In-Ga-Zn oxide (amorphous, 3:1:1 metal atomic ratio), O atom (bonded to 2 In and 1 Ga; 2.95 Å from the defect) at an O vacancy holding one H (charge +1; as H on metal; the missing O was bonded to 2 In, 1 Ga and 1 Zn; nearest metals Ga at 1.7 Å, In at 2.2 Å, In at 2.3 Å, Zn at 2.7 Å and Ga at 3.2 Å) / r²SCAN (remark: such values missed their lab check; a learned potential made the glass; includes a lasting rearrangement of the glass) / C_Q(¹⁷O) 5.03 MHz / quadrupolar asymmetry parameter η_Q 0.13
α-PdCl2, (110) surface, reaction Pd* + 2 Cl* + 2 CH3CN(g) → Pd vacancy + PdCl2(CH3CN)2(g) at a top Pd atom (originally bonded to 4 Cl), 1.55 nm² surface cell / rev-vdW-DF2//r2SCAN+rVV10 (remark: not checked against measurements) / energy change of the overall reaction per etched atom 1.90 eV
La/Ta co-doped orthorhombic Pbcn HfO2 with 6.25% La and 6.25% Ta on the cation sites, in-plane cell vectors of the polar phase's (001) plane scaled by -2% biaxial strain, own orientation of lowest energy, one special quasi-random Hf28La2Ta2O64 cell / r2SCAN+rVV10 (remark: not checked against measurements) / total energy difference with respect to the Pca2_1 ferroelectric film 11.6 meV per formula unit
aqueous cleavage of the Si-O bond of Si(OSiH3)2(O⁻)-OSiH3 (a cluster model of SiO2 in an alkali) by HF with H3O⁺, microsolvated by 3 additional H2O, c(preassociated etchant) = 1 mol/L, associative path / LC-ωPBE-D3(BJ)/SMD//B3LYP-D4 (remark: this method missed its lab check) / Gibbs free energy of the reactant complex relative to the separated reactants at 25 °C -73.5 kJ/mol / ΔG at 25 °C from the separated reactants to the first transition state (Si–F bond formation with hydrogen transfer) -28.6 kJ/mol / ΔG(INT1, adduct) at 25 °C relative to separated reactants -46.7 kJ/mol / ΔG of the second intermediate vs. separated reactants (adduct, 25 °C) -43.5 kJ/mol / Gibbs energy ΔG of the post-reactive complex relative to the reactants at infinite separation (25 °C) -70.6 kJ/mol
RuCl2(CO)3 adsorbed on Al-terminated RuAl(100) precovered with 3.7 C2H5 per nm², 1.07 nm² cell / r2SCAN+rVV10//rev-vdW-DF2 (remark: the same calculation in rev-vdW-DF2 missed its lab check on clean surfaces; the layer rearranges into a higher form than its reference, and a lower one may exist) / adsorption energy, with more negative values meaning stronger binding -3.71 eV
zinc cluster containing 4 atoms on alpha-cristobalite SiO2(101), single silanol density 4.9 per nm², unreacted with the surface / PBEsol (remark: the same calculation in r2SCAN+rVV10 missed its lab check; the flat form isn't level) / total energy difference, heaped or upright configuration minus flat-lying configuration -0.76 eV
CH3NC(CH3)NCH adsorbate on NiAl(100), Al-terminated / optB88-vdW//rev-vdW-DF2 (remark: the same calculation in rev-vdW-DF2 missed its lab check) / E_form (ref. CH4(g), NH3(g), H2(g)) 2.66 eV
HfO2 (amorphous) on MoS2 (monolayer), S atom (bonded to 3 Mo at 2.35 to 2.37 Å; 3.1 Å from the defect's centre; 1.5 Å into the monolayer MoS2 from the other interface) at an S vacancy (charge -2; spin moment 2 μB; 1.5 Å into the monolayer MoS2 from the interface) in a stack / PBEsol ΔSCF on HSE06+D3(BJ) geometries (remark: atoms' shifts narrowly missed their lab check; one small model of the interface) / initial-state part of the S 2p shift (relative to the mean line inside the monolayer MoS2 without the defect) -1.05 eV / final-state (screening) part of the S 2p shift (relative to the mean line inside the monolayer MoS2 without the defect) 0.14 eV